Calculated properties

With transition-state theory on rev-vdW-DF2//r2SCAN+rVV10, we obtain for the etch step (*O)3Si(OCH3) + HCl(g) → (*O)3SiCl + CH3OH(g) (HCl replacing OCH3) on α-cristobalite SiO2 (101) slab, OCH3 coverage 4.9 nm⁻² (simulation cell of 1.63 nm²) (remark: r2SCAN+rVV10 missed its lab check on barriers) a log₁₀ of the barrier-crossing rate (s⁻¹ per free site) from the gas phase at 25 °C and 1 Torr of -15.9, a log₁₀ of the barrier-crossing rate (s⁻¹ per free site) from the gas phase at 250 °C and 1 Torr of -8.2, a log₁₀ of the barrier-crossing rate (s⁻¹ per free site) from the gas phase at 600 °C and 1 Torr of -4.0, a log10 k (k in s⁻¹, reaction from the adsorbed state, 25 °C) of -11.2, a log10 k (k in s⁻¹, reaction from the adsorbed state, 250 °C) of -1.4 and a log10 k (k in s⁻¹, reaction from the adsorbed state, 600 °C) of 3.8.
With transition-state theory on rev-vdW-DF2//r2SCAN+rVV10, we obtain for the reaction SiF4(g) → SiF3* + F* (dissociative adsorption) at two bonded surface atoms (bare Ge and bare Ge) on otherwise H-terminated Ge(110) (A = 1.36 nm² per surface cell) (remark: r2SCAN+rVV10 missed its lab check on barriers; a higher saddle may lie on the way) a log10 r (r in s⁻¹ per free site), from the gas phase at 1 Torr and 300 °C of -4.9, a log10 r (r in s⁻¹ per free site), from the gas phase at 1 Torr and 400 °C of -3.9, a log10 r (r in s⁻¹ per free site), from the gas phase at 1 Torr and 500 °C of -3.1 and a log10 of the surface reaction rate constant in s⁻¹, starting from the adsorbed state, at 300 °C of 3.8.
Calculations on the etch step (*N)Si(OH)3 + H2O(g) → *NH + Si(OH)4(g) (H2O breaking the last Si-N back bond; once the site has reacted with 2 H2O) on NH2/NH-terminated a-Si3N4 (4.3 NH2 nm⁻², 4.3 NH nm⁻²) (at the Si atom initially coordinated to three O at 1.63, 1.64 and 1.64 Å and one N at 1.71 Å, breaking the 1.71 Å bond, 1.16 nm² supercell) with transition-state theory on rev-vdW-DF2//r2SCAN+rVV10 (remark: r2SCAN+rVV10 missed its lab check on barriers; its edge-sharing tetrahedra may be unusually reactive; one patch of a glass that a learned potential made; one site of one small amorphous model; the surface is metastable, as it has a lower form) yield a log₁₀ of the barrier-crossing rate (s⁻¹ per free site) from the gas phase at 25 °C and 1 Torr of -13.8, a log₁₀ of the barrier-crossing rate (s⁻¹ per free site) from the gas phase at 250 °C and 1 Torr of -7.0, a log₁₀ of the barrier-crossing rate (s⁻¹ per free site) from the gas phase at 600 °C and 1 Torr of -3.3, a log10 k (k in s⁻¹, reaction from the adsorbed state, 25 °C) of -12.0, a log10 k (k in s⁻¹, reaction from the adsorbed state, 250 °C) of -1.5 and a log10 k (k in s⁻¹, reaction from the adsorbed state, 600 °C) of 4.2.
Calculations on the etch step (*Si)2(*SiI)SiI + NH3(g) → (*Si)2(*SiI)Si(NH2) + HI(g) (NH3 replacing I) on I-terminated Si(100)-(2×1) (one I per dimer atom) (simulation cell of 1.18 nm²) with transition-state theory on HSE06-D3(BJ)//r2SCAN+rVV10 with a CCSD(T) cluster correction (remark: r2SCAN+rVV10 missed its lab check on barriers; a higher saddle may lie on the way; includes the strain of a crowded layer) yield a log₁₀ of the barrier-crossing rate (s⁻¹ per free site) from the gas phase at 25 °C and 1 Torr of -11.3, a log₁₀ of the barrier-crossing rate (s⁻¹ per free site) from the gas phase at 250 °C and 1 Torr of -5.7, a log₁₀ of the barrier-crossing rate (s⁻¹ per free site) from the gas phase at 600 °C and 1 Torr of -2.7 and a log10 k (k in s⁻¹, reaction from the adsorbed state, 25 °C) of -5.0.